Calculated properties

Q: What does r2SCAN+U, with HSE06's ε∞ give for AlCrO₂(OH)₂ in Pm?
A: The maximum thickness-mode coupling k_t² for longitudinal bulk acoustic waves is 5.7 %, the piezoelectric voltage coefficient g33 along the direction of its maximum is 41.7 mV m/N, the maximum piezoelectric energy-harvesting FOM (e31,f)²/(ε_0ε_r) is 5.9 GPa and the max. thickness-shear k² is 2.9 %.

Q: What does r2SCAN give for Li₂LaAlSe₄ in I4̄2m?
A: The maximum thickness-mode coupling k_t² for longitudinal bulk acoustic waves is 0.0 %, the maximum longitudinal piezoelectric strain coefficient is 0.9 pC/N, the largest e33 over all crystal orientations is 0.04 C m⁻², the maximum e31,f is 0.33 C m⁻², the piezoelectric voltage coefficient g33 along the direction of its maximum is 6.4 mV m/N and the maximum piezoelectric energy-harvesting FOM (e31,f)²/(ε_0ε_r) is 0.7 GPa.